DFT results

Formula; Symmetry; Functional; Result
BaAuZn2Ge; I4mm; DFT (r2SCAN); net magnetization 0.00 Bohr magnetons per atom
CHf2S MAX phase; -; r2SCAN+rVV10; bulk modulus K 188 GPa
ordered MgTe0.5Se0.5; R3m, #160; DFT (r2SCAN); calculated minimum direct energy gap 2.36 eV
La2OSe2; P21/c; hybrid DFT (HSE06); E_f -2.78 eV per atom